amorphous Ta2O5 with 4.7×10¹⁴ OH/cm², reaction [C4H9O3P]H* + Ru(EtCp)2 → [C4H9O3P]Ru(EtCp)* + EtCpH (Ru(EtCp)2 = bis(ethylcyclopentadienyl)ruthenium) at a full inhibitor layer of butylphosphonic acid (bound by BuPO3H2 + OH* → PC4H10O3* + H2O; 4.7 per nm²), 1.27 nm² cell, gas at 10 Pa
functional: transition-state theory on r2SCAN+rVV10
remark: not checked against measurements; from a constrained structure, not a true saddle; one patch of a glass that a learned potential made; the final products' energy is unknown; the slab has a lower form; with estimated vibrations
log10 of the net rate per site in s⁻¹ at 150 °C, for this reaction in the absence of competing ones: -66.2
log10 of the net rate per site in s⁻¹ at 250 °C, for this reaction in the absence of competing ones: -54.0
log10 of the net rate per site in s⁻¹ at 350 °C, for this reaction in the absence of competing ones: -45.7

Al2O3(0001) (α phase, clean surface), ordered monolayer of the carboxylic acid C9H18O2 (R-COOH → RCOO* + H*, R = octyl, H* on a surface anion), 5.11 molecules per nm², 1 per cell
functional: r2SCAN+rVV10 on rev-vdW-DF2 geometries
remark: not checked against measurements
SAM formation energy per molecule vs the unfunctionalized surface and gas-phase precursor (negative if exothermic): -2.87 eV

uncovered Ru(0001) surface, 0.76 nm² cell
functional: rev-vdW-DF2//r2SCAN+rVV10
E_vac − E_F: 5.23 eV

Mo3Si (space group Pm-3n, cubic), randomly placed Mo vacancies, 3.1 per 100 lattice sites, or 4% of the Mo sites
functional: DFT (PBEsol)
shortest Si–Si distance: 4.03 angstrom
minimum Si–Mo nearest-neighbor distance: 2.57 angstrom
shortest Mo–Mo distance: 2.38 angstrom

Ca-substituted perovskite SrTiO3 (4 Ca on Sr sites per 8 formula units), one quasi-random cell, (001) film clamped to the lattice of SrMoO3, space group Pm, pseudocubic axes a ≤ b, single domain at 0 K and fixed strain
functional: DFT (PBEsol)
remark: the same calculation in r2SCAN+rVV10 missed its lab check; the perovskite cell's tilts and polarity may come from its cation order; for one orientation of the dopants; the cell is polar, so this may be a frozen ferroelectric's response; omits the quantum motion that keeps real SrTiO3 non-polar
out-of-plane ε_r between E = −1 and +1 MV/cm: 58.3
induced out-of-plane polarisation at a field of 1 MV/cm: 5.07 μC/cm²
ESD (1 MV/cm, field normal to film): 2.53 J/cm³

hydroxylated monoclinic ZrO2(-111), with 4.5 bridging OH per nm², MoO2Cl2 adsorbed on a full inhibitor layer of (dimethylamino)trimethylsilane (bound by SiMe3(NMe2) + H* → SiC3H9* + C2H7N; 3.0 per nm²), less one molecule per cell,, 1.33 nm² cell
functional: transition-state theory on optB88-vdW//r2SCAN+rVV10
remark: not checked against measurements; with estimated vibrations
Arrhenius activation energy of molecular desorption at 400 °C: 1.86 eV
log10 of the rate constant for non-dissociative desorption in s⁻¹ at 250 °C: 0.7
log10 of the rate constant for non-dissociative desorption in s⁻¹ at 400 °C: 4.7
log10 of the rate constant for non-dissociative desorption in s⁻¹ at 550 °C: 7.2

Dy2O3 (space group Ia-3), Ti on Dy's site, on the 8a site with 6 O neighbours at a mean 2.28 Å
functional: hybrid DFT (HSE06)
remark: this method missed its lab check on levels
zero-phonon line (ZPL) for hole capture at q = 0: 3.72 eV
relaxation energy E_rel (hole capture, initial charge 0): 1.20 eV
average phonon energy ⟨ħω⟩ for hole trapping at a defect of charge 0: 64 meV
lower limit of the Huang-Rhys parameter for hole capture at q = 0: 18.7
classical NMP hole-capture barrier (initial charge state 0): 1.31 eV
PL peak position for radiative hole capture by the 0 charge state: 2.51 eV

Ta single atom + V_S(top) + V_S(bottom), nearest pair, in free-standing 1T-TiS2 monolayer
functional: rev-vdW-DF2 on r2SCAN+rVV10 geometries
remark: not checked against measurements; the empty opening is metastable; assumes that the spin changes freely; a lower state that displaces an atom of the sheet isn't counted
trans-sheet penetration energy barrier measured from the deepest adsorption or binding site: 1.76 eV

amorphous In-Ga-Zn oxide (In:Ga:Zn = 2:3:1), O atom (bonded to 1 In, 2 Ga and 1 Zn; 2.56 Å from the defect) at an O vacancy (charge 0; the missing O was bonded to 1 In and 2 Ga; nearest metals Ga at 1.4 Å, Ga at 1.7 Å, In at 2.3 Å, Ga at 3.5 Å and Zn at 3.6 Å)
functional: HSE06 on r2SCAN geometries
remark: such values missed their lab check; a learned potential made the glass
nuclear quadrupole coupling constant C_Q of ¹⁷O: 2.87 MHz

α-cristobalite SiO2(101) with 4.9 single silanols per nm², Hf atom (in Cl3H2HfO2Y; bonded to O and 3 Cl) of the adsorbed product of the step Y-O-H* + HfCl4 → Y-O-HfCl3* + HCl (earlier: YCp3 binds at O-H and loses Cp as CpH, then H2O replaces the grafted group's Cp with OH, releasing CpH (twice)), coverage 0.61 per nm²
functional: PBEsol ΔSCF on r2SCAN+rVV10 geometries
remark: its lab check passed, but had no case like this; one OH had gained or lost an atom beforehand, which the equation doesn't show; its calibration, in a metal, may not carry over; the product may have lower forms; less sure for a transition metal in a compound
binding energy E_b of the hafnium 4f7/2 level with respect to the vacuum level of the surface without adsorbates (calibrated to one measured line): 22.49 eV

gaseous Nb(O)H2⁺, triplet, rearranged, cation of: dihydridooxoniobium
functional: r2SCAN-D4//ωB97X-D3(BJ)
remark: a ground state's spin is unsure
ΔE_elec(singlet − triplet): 0.17 eV

gas-phase insertion pathway from NbBr5 + SiCl2 to Nb(SiBrCl2)Br4
functional: ωB97X-D3(BJ)
S(products) − S(reactants) at 298 K and 1 bar: -179.5 J/(mol K)
change in zero-point energy on reaction: 6.5 kJ mol⁻¹

gaseous COF2, name: carbonyl fluoride
functional: binary-encounter-Bethe (BEB) theory on Hartree-Fock orbitals with an ωB97M-V threshold
maximum total ionisation cross section by electron impact: 4.45 Å²

MoPt2-type WPt2, r2SCAN structure, axes a < b < c
functional: PBEsol + Boltzmann transport with a constant mean free path
remark: not checked against measurements
transverse orbital magnetoresistance Δρ/ρ at Bλ = 100 T nm (averaged over three axes): 0.62 %
transverse orbital magnetoresistance Δρ/ρ at Bλ = 1000 T nm (averaged over three axes): 25 %
orbital magnetoresistance with field parallel to current (average of three axes, B times mean free path = 100 T nm): 0.34 %
orbital magnetoresistance with field parallel to current (average of three axes, B times mean free path = 1000 T nm): 12 %

Si–O bond-breaking reaction of the SiO2 model cluster Si(OH)2F-OSi(OH)3 with HF and H3PO4 in water, 3 further explicit waters, etchant at 1 mol/L, its parts already together, associative path
functional: B3LYP-D4/C-PCM
remark: this method missed its lab check
Gibbs free energy increase at 25 °C between the two points that define the ωB97M-V barrier: 35.2 kJ mol⁻¹

Rh (space group Fm-3m), Ir on Rh's site
functional: DFT (PBEsol)
remark: this method missed its lab check
isotropic elastic dipole (positive for lattice expansion): 0.9 eV

hexagonal BN, Be_B, with the pure elements as reservoirs
functional: hybrid DFT (HSE06)
remark: not checked against measurements
defect formation energy at mid-gap: 1.89 eV
most stable charge state with the Fermi level at midgap: -1 e
charge-state 0 formation energy (E_F at the VB maximum): 3.83 eV
charge-state -1 formation energy (E_F at the VB maximum): 4.65 eV

amorphous indium zinc oxide with an atomic In:Zn ratio of 2:1, Zn atom (bonded to 4 O at 1.96 to 2.07 Å), defect-free, quenched sample 1
functional: r2SCAN with semicore states
remark: such values missed their lab check; a learned potential made the glass
⁶⁷Zn quadrupolar coupling constant C_Q: 19.9 MHz

the aqueous cleavage of the Si-O bond of Si(OH)3-OSiF3 (a cluster model of SiO2) by water, 3 further explicit waters, in pure water, associative path
functional: ωB97M-V/C-PCM//B3LYP-D4
remark: this method missed its lab check; the change with temperature is unreliable
log10 of the per-bond transition state theory rate in s⁻¹ at 80 °C in pure H2O: -0.8
log10 of the per-bond transition state theory rate in s⁻¹ at 160 °C in pure H2O: -0.1

isolated neutral Be–Na diatomic system, lowest electronic state found
functional: scalar-relativistic r2SCAN
energy of the next electron configuration found above the lowest at 0.25 Å separation: 0.95 eV
energy of the next electron configuration found above the lowest at 0.3 Å separation: 0.97 eV
energy of the next electron configuration found above the lowest at 0.35 Å separation: 0.54 eV
energy of the next electron configuration found above the lowest at 0.4 Å separation: 0.75 eV
energy of the next electron configuration found above the lowest at 0.45 Å separation: 0.61 eV
energy of the next electron configuration found above the lowest at 0.5 Å separation: 0.48 eV

the gas-phase dissociative ionization e⁻ + TiCl3(NEt2) → TiCl3 + NEt2⁺ (rearranged) + 2 e⁻
functional: ωB97M-V//ωB97X-D3(BJ)
remark: not checked against measurements
0 K thermochemical limit for the reaction: 8.00 eV

gaseous In(OH)3, name: trihydroxoindium
functional: ωB97M-V//ωB97X-D3(BJ)
remark: not checked against measurements
VIE: 11.36 eV
adiabatic IP: 10.23 eV
vertical electron affinity (VEA): 0.34 eV
adiabatic electron affinity (AEA): 1.30 eV
vertical photodetachment energy of the anion: 2.49 eV

uncoated Cu2O(111) substrate, ordered monolayer of the alcohol C18H38O (R-OH → RO* + H*, R = octadecyl, H* on a surface anion), 4.84 molecules per nm², 3 per cell
functional: BEEF-vdW on rev-vdW-DF2 geometries
remark: this kind of calculation missed its lab check; such changes were mostly too negative; a non-stoichiometric surface may be more stable; not every molecule is bonded to the surface; protons moved, so the layer isn't quite the equation's product; includes a rearrangement of the surface
work function shift ΔΦ on coating (vacuum-level step, excluding band bending): -2.00 eV

CH2CHCHCH2 surface species on an MoSi2(112) slab (tetragonal, Si-terminated)
functional: optB88-vdW//rev-vdW-DF2
remark: the same calculation in rev-vdW-DF2 missed its lab check on binding energies
harmonic Gibbs free energy of adsorption at 10 Pa and 200 °C: -0.86 eV
harmonic Gibbs free energy of adsorption at 10 Pa and 300 °C: -0.57 eV
harmonic Gibbs free energy of adsorption at 10 Pa and 400 °C: -0.29 eV

the reaction Al(acac)(CH3)2* → Al(CH3)2* + acac* on Al-terminated θ-CuAl2(001), acac: acetylacetonate
functional: RPBE//rev-vdW-DF2
reaction barrier measured from the adsorbed reactant: 0.96 eV
apparent activation energy relative to the gas-phase reactant: 0.72 eV

NiSi (space group Pnma, orthorhombic), free-standing 1.17 nm thick (010) film, 7 atomic layers
functional: PBEsol on rescaled r2SCAN geometries
remark: not checked against measurements
energy ΔE above the bulk crystalline phase (T = 0 K): 0.270 eV per atom
excess energy normalized by the nominal surface area at 0 K: 2.14 J/m^2

gas-phase reaction SnH3(SH) → SnH2 + H2S
functional: r2SCAN-D4//PBE0-D3(BJ)
remark: not checked against measurements
ΔH_298K for the reaction: 140.1 kJ mol⁻¹

gaseous HfF2(NH2), name: amidodifluorohafnium
functional: binary-encounter-Bethe (BEB) theory on Hartree-Fock orbitals with an ωB97M-V threshold
remark: not checked against measurements; Hartree-Fock's electronic state may differ from DFT's
total ionization cross section at an incident electron energy of 8 eV: 0.100 Å²
total ionization cross section at an incident electron energy of 10 eV: 0.435 Å²
total ionization cross section at an incident electron energy of 12 eV: 0.779 Å²
total ionization cross section at an incident electron energy of 15 eV: 1.38 Å²
total ionization cross section at an incident electron energy of 20 eV: 2.72 Å²
total ionization cross section at an incident electron energy of 30 eV: 5.11 Å²

the gas-phase abstraction Rh(EtCp)(chd) + H → Rh(cyclo[C(CH2CH2)CHCHCHCH])(chd) + H2, chd: 1,3-cyclohexadiene
functional: ωB97M-V//ωB97X-D3(BJ)
Eckart tunnelling correction κ for the highest-energy TS at 100 °C: 3.6
Eckart tunnelling correction κ for the highest-energy TS at 200 °C: 2.2
Eckart tunnelling correction κ for the highest-energy TS at 300 °C: 1.7
Eckart tunnelling correction κ for the highest-energy TS at 400 °C: 1.5

Mg at the Σ3 (111)[1-10] symmetric tilt grain boundary in bcc Mo, most stable site, one solute atom per 0.69 nm²
functional: DFT (r2SCAN)
smallest Mg-Mo spacing around the Mg solute: 2.84 angstrom
Bader charge of the Mg solute: 1.55 e
Voronoi volume of the Mg solute: 18.8 Å³

substitutional Ru on the Pt site in freestanding 1T-PtSe2 monolayer
functional: r2SCAN+rVV10 with spin–orbit coupling
remark: such values missed their lab check
(+/0) defect level above the top of the valence band: -0.24 eV
(+/0) defect level below the bottom of the conduction band: 1.64 eV
vacuum-aligned ε(+1/0): -5.99 eV
(0/-) defect level above the top of the valence band: 0.78 eV
(0/-) defect level below the bottom of the conduction band: 0.61 eV
vacuum-aligned ε(0/-1): -4.97 eV

antiparallel-stacked SnS2 bilayer (interlayer sliding, AbC AcB → AbC BaC), under a vertical pressure of 1 GPa, sites lettered from the bottom, anions in capitals
functional: DFT-LDA
remark: not checked against measurements
fixed lattice constant (a = a_monolayer): 3.619 angstrom
electrostatic potential step change (top − bottom, in vacuum): -79.8 mV
switchable 2D polarization (half the absolute change in out-of-plane dipole moment per unit area): 0.353 pC/m
barrier height along the sliding path: 33.49 meV per unit cell
interlayer slip barrier per unit interface area: 2.953 meV/Å²
max. interlayer shear stress: 715 MPa